- orthorhombic Gd2 Hf1 S5 (space group Pnma): r²SCAN stiffness coefficient c11 129 GPa, stiffness coefficient c12 69.3 GPa, stiffness coefficient c13 50.4 GPa, stiffness coefficient c22 173 GPa, stiffness coefficient c23 62.4 GPa, stiffness coefficient c33 147 GPa